Relaxed structures from a DFT study of As on N's site next to Cd on Ga's site in GaN (P63mc)

They can include metastable forms and reference structures, such as a clean host or a free molecule. Learned potentials proposed many of the starting structures, and made any amorphous part.

A periodic cell (AsCdGa149N149, charge +1), relaxed in DD-r2SCAN (18.4% exact exchange):
300
Lattice="15.8551 0 0 -7.9275 13.7309 0 0 0 15.4707" pbc="T T T"
Ga 3.247 1.829 0.001
Ga -1.621 4.642 0
Ga 1.621 4.644 0.001
Ga 4.766 4.583 0
Ga 11.089 4.581 -0.001
Ga 7.926 10.06 -0.001
Ga -6.304 12.753 0
As 0.005 1.834 1.922
N 3.288 1.836 1.949
N 6.378 1.842 1.94
N 9.479 1.841 1.94
N 12.571 1.833 1.946
N 4.766 4.583 1.946
N 7.928 4.584 1.943
N 11.092 4.581 1.945
N -1.639 4.668 1.949
N 1.648 4.676 1.949
N -3.197 7.346 1.94
N 0 7.338 1.947
N 3.198 7.349 1.94
N 6.348 7.321 1.943
N 9.508 7.321 1.943
N -4.75 10.036 1.94
N 4.748 10.035 1.94
N -1.587 10.069 1.943
N 1.585 10.069 1.942
N 7.928 10.062 1.945
N -6.291 12.724 1.949
N 6.287 12.717 1.946
N -3.159 12.809 1.947
N -0.001 12.816 1.942
N 3.157 12.808 1.945
Ga 1.901 0.743 2.645
Ga 13.968 0.742 2.633
Ga 4.845 0.906 2.589
Ga 7.928 0.911 2.585
Ga 11.013 0.905 2.586
Ga 3.189 3.673 2.589
Ga 6.351 3.668 2.578
Ga 9.506 3.667 2.578
Ga 12.669 3.668 2.587
Ga 0.008 4.021 2.645
Ga 4.767 6.413 2.578
Ga 7.928 6.408 2.579
Ga 11.089 6.411 2.578
Ga -1.619 6.486 2.588
Ga 1.622 6.49 2.589
Ga 6.343 9.145 2.578
Ga 9.511 9.145 2.578
Ga -3.168 9.156 2.585
Ga -0.001 9.168 2.578
Ga 3.168 9.157 2.585
Ga -4.706 11.833 2.588
Ga 4.705 11.832 2.586
Ga -1.574 11.893 2.578
Ga 1.573 11.893 2.578
Ga 7.925 11.885 2.587
N 1.617 0.899 4.547
N 4.769 0.912 4.531
N 7.927 0.912 4.528
N 11.086 0.912 4.53
N 14.24 0.899 4.543
N 0.001 3.697 4.547
N 3.172 3.663 4.532
N 6.344 3.661 4.523
N 9.511 3.661 4.523
N 12.683 3.662 4.53
N -1.589 6.42 4.53
N 1.588 6.421 4.531
N 4.757 6.41 4.523
N 7.927 6.408 4.523
N 11.098 6.41 4.523
N -3.169 9.156 4.527
N -0.001 9.158 4.523
N 3.168 9.156 4.528
N 6.34 9.153 4.523
N 9.514 9.153 4.523
N -4.748 11.892 4.53
N -1.583 11.898 4.523
N 1.581 11.898 4.522
N 4.746 11.892 4.53
N 7.927 11.9 4.53
Ga -0.001 1.831 5.137
Ga 3.201 1.842 5.183
Ga 6.352 1.835 5.167
Ga 9.503 1.834 5.165
Ga 12.655 1.84 5.18
Ga -1.61 4.597 5.181
Ga 1.61 4.598 5.183
Ga 4.767 4.583 5.158
Ga 7.928 4.58 5.159
Ga 11.089 4.582 5.157
Ga -3.179 7.33 5.166
Ga 0 7.334 5.165
Ga 3.179 7.331 5.167
Ga 6.344 7.323 5.159
Ga 9.511 7.322 5.158
Ga -4.755 10.059 5.166
Ga -1.584 10.07 5.162
Ga 1.583 10.071 5.161
Ga 4.754 10.06 5.165
Ga 7.927 10.059 5.157
Ga -6.337 12.785 5.181
Ga -3.162 12.81 5.165
Ga -0.001 12.813 5.161
Ga 3.161 12.81 5.163
Ga 6.335 12.787 5.18
N -0.001 1.831 7.082
N 3.174 1.832 7.116
N 6.343 1.833 7.105
N 9.51 1.833 7.104
N 12.68 1.831 7.113
N -1.588 4.579 7.114
N 1.587 4.579 7.116
N 4.759 4.579 7.1
N 7.927 4.578 7.101
N 11.095 4.579 7.098
N -3.174 7.324 7.105
N -0.001 7.326 7.104
N 3.173 7.324 7.105
N 6.343 7.323 7.101
N 9.512 7.323 7.101
N -4.758 10.067 7.105
N -1.586 10.069 7.103
N 1.584 10.069 7.103
N 4.757 10.066 7.104
N 7.927 10.066 7.098
N -6.342 12.813 7.114
N -3.169 12.814 7.104
N -0.001 12.815 7.103
N 3.167 12.814 7.102
N 6.34 12.813 7.113
Ga 1.583 0.917 7.74
Ga 4.765 0.911 7.739
Ga 7.927 0.914 7.738
Ga 11.089 0.911 7.737
Ga 14.27 0.916 7.739
Ga -0.001 3.66 7.74
Ga 3.18 3.667 7.739
Ga 6.344 3.664 7.738
Ga 9.51 3.664 7.737
Ga 12.674 3.667 7.737
Ga -1.587 6.417 7.738
Ga 1.586 6.418 7.739
Ga 4.759 6.409 7.738
Ga 7.927 6.408 7.736
Ga 11.095 6.409 7.737
Ga -3.17 9.155 7.738
Ga -0.001 9.157 7.739
Ga 3.169 9.155 7.738
Ga 6.342 9.151 7.737
Ga 9.512 9.151 7.737
Ga -4.749 11.895 7.738
Ga -1.583 11.898 7.739
Ga 1.582 11.898 7.738
Ga 4.747 11.895 7.737
Ga 7.927 11.89 7.737
N 1.581 0.918 9.693
N 4.761 0.912 9.677
N 7.926 0.914 9.678
N 11.091 0.912 9.674
N 14.272 0.917 9.691
N -0.001 3.657 9.693
N 3.177 3.665 9.675
N 6.342 3.663 9.679
N 9.511 3.663 9.679
N 12.677 3.666 9.673
N -1.587 6.414 9.677
N 1.585 6.414 9.677
N 4.757 6.408 9.679
N 7.927 6.408 9.679
N 11.096 6.408 9.679
N -3.171 9.155 9.678
N -0.001 9.155 9.68
N 3.169 9.154 9.678
N 6.342 9.153 9.679
N 9.512 9.153 9.679
N -4.752 11.897 9.677
N -1.585 11.899 9.68
N 1.583 11.899 9.679
N 4.749 11.896 9.674
N 7.927 11.892 9.673
Ga -0.002 1.83 10.334
Ga 3.185 1.836 10.297
Ga 6.346 1.833 10.311
Ga 9.508 1.833 10.31
Ga 12.667 1.836 10.294
Ga -1.599 4.586 10.296
Ga 1.597 4.587 10.297
Ga 4.762 4.581 10.316
Ga 7.927 4.579 10.313
Ga 11.092 4.58 10.316
Ga -3.176 7.326 10.311
Ga -0.001 7.327 10.314
Ga 3.174 7.326 10.311
Ga 6.343 7.323 10.313
Ga 9.511 7.322 10.313
Ga -4.757 10.065 10.311
Ga -1.586 10.07 10.313
Ga 1.584 10.07 10.313
Ga 4.755 10.064 10.31
Ga 7.927 10.063 10.316
Ga -6.341 12.8 10.296
Ga -3.168 12.813 10.314
Ga -0.001 12.815 10.313
Ga 3.166 12.813 10.312
Ga 6.338 12.799 10.294
N 3.2 1.842 12.236
N 12.649 1.843 12.231
N -1.611 4.597 12.236
N 1.609 4.597 12.236
N -6.338 12.784 12.236
N 6.335 12.78 12.231
N -0.003 1.829 12.335
N 6.348 1.835 12.251
N 9.503 1.835 12.25
N 4.76 4.579 12.26
N 7.927 4.579 12.256
N 11.094 4.579 12.259
N -3.179 7.327 12.252
N -0.001 7.325 12.256
N 3.178 7.327 12.251
N 6.343 7.322 12.256
N 9.511 7.322 12.256
N -4.757 10.061 12.252
N -1.586 10.069 12.255
N 1.584 10.069 12.255
N 4.755 10.059 12.25
N 7.927 10.065 12.259
N -3.17 12.814 12.256
N -0.001 12.815 12.255
N 3.168 12.814 12.255
Ga 1.664 0.87 12.83
Ga 14.18 0.864 12.829
Ga -0.001 3.753 12.83
Ga 4.778 0.913 12.889
Ga 7.926 0.914 12.886
Ga 11.073 0.913 12.888
Ga 3.178 3.666 12.891
Ga 6.345 3.663 12.89
Ga 9.508 3.663 12.89
Ga 12.675 3.665 12.89
Ga -1.596 6.428 12.889
Ga 1.594 6.429 12.889
Ga 4.759 6.411 12.89
Ga 7.927 6.408 12.889
Ga 11.094 6.41 12.89
Ga 6.34 9.15 12.89
Ga 9.513 9.15 12.89
Ga -3.171 9.154 12.886
Ga -0.001 9.158 12.89
Ga 3.169 9.154 12.886
Ga -4.744 11.882 12.889
Ga -1.583 11.898 12.89
Ga 1.581 11.898 12.89
Ga 4.741 11.88 12.888
Ga 7.925 11.892 12.89
N 1.824 0.78 14.771
N 14.021 0.773 14.758
N 4.81 0.908 14.83
N 7.925 0.91 14.827
N 11.038 0.907 14.829
N 3.171 3.662 14.843
N 6.345 3.664 14.836
N 9.509 3.664 14.835
N 12.684 3.66 14.842
N 0.001 3.936 14.771
N 4.76 6.41 14.836
N 7.927 6.408 14.833
N 11.094 6.409 14.836
N -1.606 6.458 14.831
N 1.605 6.459 14.83
N 6.342 9.15 14.835
N 9.512 9.15 14.836
N -3.167 9.156 14.828
N -0.001 9.162 14.834
N 3.164 9.155 14.827
N -4.724 11.858 14.831
N -1.58 11.895 14.834
N 1.575 11.895 14.833
N 4.719 11.853 14.829
N 7.926 11.902 14.842
Cd -0.013 1.824 14.939
Ga 6.367 1.835 15.467
Ga 9.485 1.834 15.466
Ga 12.607 1.823 15.466
Ga 7.928 4.583 15.469
Ga -3.188 7.343 15.466
Ga 0 7.338 15.464
Ga 3.187 7.343 15.467
Ga 6.347 7.321 15.469
Ga 9.508 7.321 15.469
Ga -4.748 10.046 15.466
Ga 4.745 10.044 15.466
Ga -1.586 10.07 15.465
Ga 1.584 10.069 15.465
Ga -3.159 12.809 15.464
Ga -0.001 12.815 15.465
Ga 3.156 12.807 15.462
Ga 6.296 12.753 15.466

A periodic cell (AsCdGa149N149, net moment 1 μB), relaxed in DD-r2SCAN (18.4% exact exchange):
300
Lattice="15.8551 0 0 -7.9275 13.7309 0 0 0 15.4707" pbc="T T T"
Ga -0.005 1.815 0.001
Ga 3.162 1.826 0.003
Ga 12.694 1.845 0.001
Ga 6.332 1.852 0
Ga -1.601 4.529 0.006
Ga 1.617 4.505 0.006
Ga 4.769 4.559 0
Ga -3.156 7.332 0.012
Ga -4.806 10.081 0.006
Ga 7.944 10.072 0.001
Ga -6.358 12.82 0.001
Ga -3.218 12.88 0.006
Ga 0.043 7.027 0.137
Ga -1.821 10.255 0.137
Cd 1.966 10.29 0.159
N -0.006 1.822 1.945
N 3.162 1.826 1.947
N 6.333 1.835 1.946
N 9.51 1.834 1.939
N 12.682 1.827 1.945
N 4.755 4.568 1.946
N 7.927 4.577 1.943
N 11.099 4.577 1.944
N 6.343 7.32 1.939
N 9.513 7.324 1.944
N 4.749 10.057 1.938
N 7.923 10.07 1.945
N -6.353 12.815 1.945
N 3.156 12.815 1.938
N 6.331 12.81 1.94
N -1.592 4.56 1.951
N 1.587 4.558 1.953
N -3.169 7.325 1.959
N -0.003 7.258 2.04
N 3.169 7.31 1.951
N -4.775 10.072 1.951
N -1.644 10.1 2.04
N -3.187 12.827 1.953
N -0.012 12.821 1.951
N 1.578 10.066 2.235
Ga 1.579 0.912 2.582
Ga 4.749 0.925 2.586
Ga 7.922 0.926 2.576
Ga 11.093 0.917 2.577
Ga 14.263 0.908 2.578
Ga -0.003 3.65 2.584
Ga 3.175 3.651 2.586
Ga 6.343 3.663 2.581
Ga 9.512 3.663 2.576
Ga 12.675 3.652 2.585
Ga -1.611 6.378 2.623
Ga 1.61 6.379 2.626
Ga 4.763 6.399 2.576
Ga 7.927 6.407 2.576
Ga 11.093 6.405 2.579
Ga -3.21 9.147 2.623
Ga -0.033 9.135 2.607
Ga 3.185 9.123 2.645
Ga 6.34 9.149 2.577
Ga 9.5 9.152 2.585
Ga -4.769 11.904 2.584
Ga -1.599 11.936 2.626
Ga 1.566 11.929 2.645
Ga 4.742 11.892 2.569
Ga 7.917 11.899 2.578
N 1.582 0.914 4.525
N 4.752 0.92 4.528
N 7.923 0.926 4.521
N 11.097 0.919 4.52
N 14.266 0.913 4.522
N -0.004 3.655 4.527
N 3.172 3.656 4.528
N 6.343 3.663 4.524
N 9.512 3.663 4.52
N 12.678 3.658 4.526
N 4.763 6.399 4.521
N 7.928 6.407 4.52
N 11.092 6.404 4.523
N 6.344 9.151 4.52
N 9.506 9.152 4.526
N -4.764 11.901 4.527
N 4.751 11.898 4.517
N 7.923 11.899 4.522
N -1.601 6.393 4.554
N 1.593 6.395 4.557
N -3.192 9.148 4.554
N -0.03 9.137 4.559
N 3.191 9.135 4.577
N -1.593 11.913 4.557
N 1.579 11.928 4.577
Ga 1.578 10.065 5.136
Ga -0.004 1.825 5.159
Ga 3.167 1.829 5.162
Ga 6.339 1.835 5.158
Ga 9.511 1.834 5.154
Ga 12.681 1.829 5.157
Ga -1.591 4.561 5.167
Ga 1.585 4.561 5.166
Ga 4.759 4.573 5.158
Ga 7.928 4.578 5.156
Ga 11.095 4.576 5.159
Ga -3.185 7.315 5.171
Ga -0.007 7.311 5.17
Ga 3.184 7.306 5.177
Ga 6.344 7.32 5.154
Ga 9.509 7.321 5.159
Ga -4.773 10.073 5.167
Ga -1.6 10.07 5.17
Ga 4.767 10.071 5.166
Ga 7.924 10.069 5.157
Ga -6.35 12.815 5.159
Ga -3.186 12.824 5.166
Ga -0.009 12.836 5.177
Ga 3.178 12.825 5.166
Ga 6.337 12.813 5.152
N -0.002 1.827 7.101
N 3.168 1.829 7.103
N 6.339 1.834 7.101
N 9.513 1.835 7.097
N 12.685 1.832 7.099
N -1.587 4.567 7.105
N 1.585 4.562 7.102
N 4.757 4.573 7.101
N 7.928 4.578 7.1
N 11.098 4.578 7.103
N -3.179 7.319 7.106
N -0.001 7.314 7.112
N 3.18 7.311 7.108
N 6.346 7.321 7.097
N 9.513 7.323 7.103
N -4.766 10.074 7.105
N -1.594 10.073 7.112
N 1.587 10.071 7.094
N 4.77 10.074 7.102
N 7.929 10.07 7.099
N -6.346 12.816 7.101
N -3.185 12.823 7.102
N -0.007 12.83 7.108
N 3.181 12.825 7.102
N 6.344 12.817 7.095
Ga 1.583 0.914 7.736
Ga 4.754 0.92 7.737
Ga 7.927 0.927 7.737
Ga 11.099 0.923 7.733
Ga 14.268 0.914 7.733
Ga -0.001 3.655 7.739
Ga 3.173 3.658 7.737
Ga 6.343 3.663 7.735
Ga 9.513 3.664 7.736
Ga 12.681 3.66 7.738
Ga -1.595 6.399 7.724
Ga 1.593 6.394 7.718
Ga 4.766 6.402 7.737
Ga 7.929 6.407 7.736
Ga 11.094 6.406 7.742
Ga -3.184 9.151 7.724
Ga 0.001 9.155 7.718
Ga 3.181 9.15 7.706
Ga 6.348 9.151 7.733
Ga 9.509 9.153 7.738
Ga -4.763 11.903 7.739
Ga -1.594 11.914 7.718
Ga 1.587 11.911 7.706
Ga 4.762 11.904 7.73
Ga 7.925 11.9 7.733
N 3.198 9.144 9.644
N 1.59 11.929 9.644
N 1.584 0.915 9.679
N 4.756 0.921 9.678
N 7.928 0.929 9.675
N 11.101 0.93 9.672
N 14.27 0.916 9.676
N 0 3.659 9.681
N 3.175 3.659 9.678
N 6.346 3.664 9.677
N 9.516 3.667 9.679
N 12.684 3.664 9.68
N -1.6 6.397 9.661
N 1.601 6.389 9.651
N 4.768 6.402 9.675
N 7.933 6.408 9.679
N 11.1 6.409 9.686
N -3.188 9.148 9.661
N 6.355 9.149 9.672
N 0.006 9.158 9.675
N 9.514 9.153 9.68
N -4.759 11.902 9.681
N -1.594 11.924 9.651
N 4.763 11.904 9.667
N 7.928 11.901 9.676
Ga 0.006 7.286 10.237
Ga -1.615 10.094 10.237
Ga 1.632 10.097 10.225
Ga -0.001 1.829 10.313
Ga 3.17 1.83 10.311
Ga 6.342 1.836 10.313
Ga 9.514 1.837 10.313
Ga 12.687 1.834 10.31
Ga -1.585 4.573 10.313
Ga 1.59 4.569 10.311
Ga 4.76 4.575 10.313
Ga 7.93 4.579 10.313
Ga 11.1 4.579 10.316
Ga -3.168 7.325 10.313
Ga 3.177 7.314 10.29
Ga 6.347 7.322 10.312
Ga 9.515 7.324 10.316
Ga -4.76 10.072 10.313
Ga 4.773 10.072 10.291
Ga 7.932 10.071 10.31
Ga -6.344 12.817 10.313
Ga -3.176 12.824 10.311
Ga -0.005 12.826 10.29
Ga 3.181 12.829 10.291
Ga 6.344 12.817 10.311
N 0.013 7.279 12.167
N 3.172 7.303 12.227
N -1.618 10.104 12.167
N 1.661 10.114 12.153
N 4.787 10.078 12.226
N -0.018 12.827 12.227
N 3.193 12.838 12.226
N -0.001 1.829 12.257
N 3.167 1.829 12.252
N 6.339 1.836 12.254
N 9.513 1.837 12.256
N 12.692 1.84 12.251
N -1.58 4.578 12.257
N 1.588 4.565 12.254
N 4.76 4.573 12.254
N 7.931 4.579 12.256
N 11.104 4.584 12.26
N -3.155 7.333 12.266
N 6.347 7.321 12.256
N 9.522 7.325 12.26
N -4.753 10.074 12.257
N 7.939 10.072 12.251
N -6.345 12.817 12.257
N -3.18 12.825 12.254
N 6.346 12.818 12.255
Ga 0.035 9.175 12.514
Ga 3.208 9.14 12.842
Ga 1.591 11.94 12.842
Ga 1.584 0.915 12.889
Ga 4.754 0.924 12.886
Ga 7.925 0.921 12.89
Ga 11.105 0.928 12.881
Ga 14.269 0.916 12.888
Ga 0.003 3.657 12.891
Ga 3.177 3.656 12.886
Ga 6.346 3.664 12.89
Ga 9.516 3.667 12.891
Ga 12.688 3.666 12.887
Ga -1.566 6.41 12.885
Ga 1.592 6.398 12.881
Ga 4.76 6.403 12.89
Ga 7.934 6.408 12.891
Ga 11.11 6.415 12.896
Ga -3.16 9.17 12.885
Ga 6.355 9.154 12.881
Ga 9.518 9.156 12.887
Ga -4.759 11.906 12.891
Ga -1.591 11.911 12.881
Ga 4.756 11.9 12.876
Ga 7.927 11.9 12.888
N 3.402 9.015 14.73
N 1.58 12.17 14.73
N 1.581 0.913 14.835
N 4.743 0.949 14.83
N 14.266 0.911 14.835
N 7.907 0.966 14.833
N 11.118 0.977 14.824
N 0.001 3.643 14.84
N 3.193 3.633 14.83
N 6.352 3.668 14.833
N 9.518 3.677 14.834
N 12.677 3.66 14.831
N 1.639 6.309 14.836
N -1.598 6.352 14.842
N 4.789 6.366 14.833
N 7.943 6.405 14.834
N 11.114 6.417 14.842
As -0.037 9.133 14.787
N 6.405 9.141 14.824
N 9.507 9.15 14.831
N -3.226 9.172 14.842
N -4.773 11.911 14.84
N 4.749 11.896 14.83
N 7.922 11.9 14.835
N -1.645 11.997 14.836
Ga 9.509 1.847 15.461
Ga 7.932 4.58 15.468
Ga 11.101 4.584 15.469
Ga 3.205 7.28 15.466
Ga 6.354 7.312 15.461
Ga 9.52 7.322 15.469
Ga 4.838 10.045 15.452
Ga 6.336 12.812 15.465
Ga -0.021 12.867 15.466
Ga 3.19 12.899 15.452

A periodic cell (AsCdGa149N149, charge -1), relaxed in DD-r2SCAN (18.4% exact exchange):
300
Lattice="15.8551 0 0 -7.9275 13.7309 0 0 0 15.4707" pbc="T T T"
Ga 3.167 1.83 0.004
Ga 12.685 1.83 0.004
Ga -1.615 4.516 0.001
Ga 1.612 4.516 0.001
Ga 7.926 4.577 -0.001
Ga -4.824 10.076 0.001
Ga 4.822 10.076 0.001
Ga 7.926 10.072 0.004
Ga -3.211 12.87 0.001
Ga 3.209 12.87 0.001
Ga -0.001 7.047 0.095
Ga -1.827 10.208 0.095
Ga 1.824 10.208 0.095
N -0.001 1.825 1.944
N 3.166 1.829 1.949
N 6.339 1.834 1.943
N 9.513 1.834 1.943
N 12.686 1.829 1.949
N 4.757 4.574 1.943
N 7.926 4.577 1.945
N 11.095 4.574 1.943
N -3.173 7.323 1.95
N 3.17 7.323 1.95
N 6.344 7.323 1.943
N 9.508 7.323 1.943
N 7.926 10.074 1.949
N -6.348 12.819 1.944
N -0.001 12.816 1.95
N 6.346 12.819 1.944
N -1.594 4.557 1.95
N 1.591 4.557 1.95
N -0.001 7.252 2.026
N -4.778 10.074 1.95
N -1.649 10.105 2.026
N 1.646 10.105 2.026
N 4.776 10.074 1.95
N -3.186 12.831 1.95
N 3.183 12.831 1.95
Ga -0.001 9.154 2.506
Ga 1.582 0.915 2.581
Ga 4.753 0.925 2.583
Ga 7.926 0.92 2.571
Ga 11.1 0.925 2.583
Ga 14.27 0.915 2.581
Ga -0.001 3.654 2.579
Ga 3.176 3.655 2.583
Ga 6.342 3.662 2.577
Ga 9.51 3.663 2.577
Ga 12.676 3.655 2.583
Ga -1.608 6.384 2.608
Ga 1.605 6.384 2.608
Ga 4.759 6.406 2.571
Ga 7.926 6.406 2.577
Ga 11.093 6.406 2.571
Ga -3.204 9.148 2.608
Ga 3.201 9.148 2.608
Ga 6.35 9.152 2.583
Ga 9.503 9.152 2.583
Ga -4.764 11.904 2.579
Ga -1.597 11.931 2.608
Ga 1.595 11.931 2.608
Ga 4.762 11.904 2.579
Ga 7.926 11.902 2.581
N 1.584 0.915 4.525
N 4.755 0.922 4.524
N 7.926 0.926 4.516
N 11.097 0.922 4.524
N 14.268 0.915 4.525
N -0.001 3.656 4.521
N 3.175 3.659 4.524
N 6.342 3.663 4.522
N 9.51 3.663 4.522
N 12.678 3.659 4.524
N -1.599 6.397 4.543
N 1.597 6.397 4.543
N 4.764 6.403 4.516
N 7.926 6.406 4.522
N 11.089 6.403 4.516
N -3.188 9.149 4.543
N 3.185 9.149 4.543
N -0.001 9.154 4.486
N 6.346 9.151 4.524
N 9.506 9.151 4.524
N -4.762 11.903 4.521
N -1.59 11.916 4.543
N 1.587 11.916 4.543
N 4.76 11.903 4.521
N 7.926 11.901 4.525
Ga -0.001 7.328 5.135
Ga -1.583 10.067 5.135
Ga 1.58 10.067 5.135
Ga -0.001 1.829 5.16
Ga 3.169 1.831 5.16
Ga 6.342 1.834 5.157
Ga 9.511 1.834 5.157
Ga 12.683 1.831 5.16
Ga -1.588 4.566 5.158
Ga 1.586 4.566 5.158
Ga 4.758 4.577 5.157
Ga 7.926 4.577 5.157
Ga 11.094 4.577 5.157
Ga -3.185 7.316 5.156
Ga 3.183 7.316 5.156
Ga 6.343 7.321 5.157
Ga 9.51 7.321 5.157
Ga -4.768 10.074 5.158
Ga 4.765 10.074 5.158
Ga 7.926 10.07 5.16
Ga -6.345 12.817 5.16
Ga -3.181 12.822 5.158
Ga -0.001 12.831 5.156
Ga 3.179 12.822 5.158
Ga 6.342 12.817 5.16
N -0.001 1.829 7.101
N 3.169 1.83 7.1
N 6.341 1.833 7.1
N 9.511 1.833 7.1
N 12.684 1.83 7.1
N -1.587 4.563 7.094
N 1.585 4.563 7.094
N 4.757 4.576 7.1
N 7.926 4.577 7.101
N 11.095 4.576 7.1
N -3.186 7.316 7.086
N -0.001 7.321 7.084
N 3.183 7.316 7.086
N 6.342 7.322 7.1
N 9.51 7.322 7.1
N -4.77 10.076 7.094
N -1.589 10.071 7.084
N 1.587 10.071 7.084
N 4.767 10.076 7.094
N 7.926 10.071 7.1
N -6.345 12.817 7.101
N -3.184 12.823 7.094
N -0.001 12.831 7.086
N 3.181 12.823 7.094
N 6.343 12.817 7.101
Ga 1.584 0.915 7.737
Ga 4.755 0.918 7.736
Ga 7.926 0.92 7.74
Ga 11.098 0.918 7.736
Ga 14.268 0.915 7.737
Ga -0.001 3.66 7.738
Ga 3.172 3.66 7.736
Ga 6.341 3.662 7.737
Ga 9.512 3.662 7.737
Ga 12.681 3.66 7.736
Ga -1.598 6.401 7.703
Ga 1.595 6.401 7.703
Ga 4.759 6.406 7.74
Ga 7.926 6.408 7.737
Ga 11.094 6.406 7.74
Ga -3.184 9.149 7.703
Ga 3.181 9.149 7.703
Ga -0.001 9.154 7.724
Ga 6.343 9.153 7.736
Ga 9.509 9.153 7.736
Ga -4.76 11.901 7.738
Ga -1.588 11.913 7.703
Ga 1.585 11.913 7.703
Ga 4.757 11.901 7.738
Ga 7.926 11.9 7.737
N -1.619 6.386 9.629
N 1.616 6.386 9.629
N -3.207 9.138 9.629
N 3.204 9.138 9.629
N -1.59 11.939 9.629
N 1.587 11.939 9.629
N 1.584 0.915 9.678
N 4.755 0.923 9.674
N 7.926 0.922 9.681
N 11.098 0.923 9.674
N 14.269 0.915 9.678
N -0.001 3.661 9.678
N 3.176 3.657 9.674
N 6.342 3.663 9.679
N 9.51 3.663 9.679
N 12.676 3.657 9.674
N 4.761 6.405 9.681
N 7.926 6.406 9.679
N 11.091 6.405 9.681
N -0.001 9.154 9.673
N 6.348 9.151 9.674
N 9.505 9.151 9.674
N -4.758 11.901 9.678
N 4.756 11.901 9.678
N 7.926 11.901 9.678
Ga -0.001 7.251 10.232
Ga -1.649 10.106 10.232
Ga 1.647 10.106 10.232
Ga -0.001 1.831 10.315
Ga 3.17 1.831 10.312
Ga 6.34 1.832 10.315
Ga 9.512 1.832 10.315
Ga 12.682 1.831 10.312
Ga -1.593 4.573 10.314
Ga 1.59 4.573 10.314
Ga 4.756 4.576 10.315
Ga 7.926 4.577 10.313
Ga 11.097 4.576 10.315
Ga -3.17 7.325 10.305
Ga 3.167 7.325 10.305
Ga 6.342 7.323 10.315
Ga 9.511 7.323 10.315
Ga -4.764 10.067 10.314
Ga 4.762 10.067 10.314
Ga 7.926 10.069 10.312
Ga -6.343 12.815 10.315
Ga -3.173 12.823 10.314
Ga -0.001 12.813 10.305
Ga 3.17 12.823 10.314
Ga 6.34 12.815 10.315
N -0.001 7.016 12.104
N -1.853 10.223 12.104
N 1.85 10.223 12.104
N -0.001 1.823 12.256
N 3.167 1.829 12.251
N 6.343 1.836 12.259
N 9.509 1.836 12.259
N 12.686 1.829 12.251
N -1.612 4.525 12.252
N 1.61 4.525 12.252
N 4.761 4.576 12.259
N 7.926 4.577 12.256
N 11.092 4.576 12.259
N -3.169 7.325 12.256
N 3.166 7.325 12.256
N 6.344 7.319 12.259
N 9.508 7.319 12.259
N -4.815 10.073 12.252
N 4.813 10.073 12.252
N 7.926 10.073 12.251
N -6.351 12.82 12.256
N -0.001 12.812 12.256
N 6.348 12.82 12.256
N -3.204 12.864 12.252
N 3.202 12.864 12.252
Cd -0.001 9.154 12.453
Ga 1.585 0.916 12.887
Ga 4.748 0.934 12.889
Ga 7.926 0.909 12.89
Ga 11.104 0.934 12.889
Ga 14.268 0.916 12.887
Ga 3.182 3.646 12.889
Ga 12.671 3.646 12.889
Ga -0.001 3.657 12.881
Ga 6.344 3.664 12.891
Ga 9.508 3.664 12.891
Ga -1.586 6.367 12.88
Ga 1.583 6.367 12.88
Ga 4.75 6.411 12.89
Ga 7.926 6.404 12.891
Ga 11.102 6.411 12.89
Ga -3.208 9.175 12.88
Ga 3.205 9.175 12.88
Ga 6.36 9.151 12.889
Ga 9.492 9.151 12.889
Ga -4.762 11.903 12.881
Ga -1.623 11.92 12.88
Ga 1.62 11.92 12.88
Ga 4.759 11.903 12.881
Ga 7.926 11.9 12.887
N 1.584 0.916 14.835
N 4.746 0.949 14.834
N 7.926 0.919 14.838
N 11.106 0.949 14.834
N 14.268 0.916 14.835
N -0.001 3.644 14.836
N 3.194 3.637 14.834
N 12.659 3.637 14.834
N 6.345 3.665 14.836
N 9.507 3.665 14.836
N -1.633 6.315 14.837
N 1.63 6.315 14.837
N 4.758 6.406 14.838
N 7.926 6.402 14.836
N 11.094 6.406 14.838
N 6.374 9.146 14.834
N 9.478 9.146 14.834
N -3.276 9.161 14.837
As -0.001 9.154 14.843
N 3.273 9.161 14.837
N -4.774 11.909 14.836
N 4.771 11.909 14.836
N 7.926 11.9 14.835
N -1.644 11.987 14.837
N 1.641 11.987 14.837
Ga -0.001 1.821 15.468
Ga 6.343 1.835 15.466
Ga 9.51 1.835 15.466
Ga 4.76 4.577 15.466
Ga 11.093 4.577 15.466
Ga -3.166 7.327 15.466
Ga 3.163 7.327 15.466
Ga 6.343 7.32 15.466
Ga 9.509 7.32 15.466
Ga -6.352 12.821 15.468
Ga -0.001 12.808 15.466
Ga 6.349 12.821 15.468
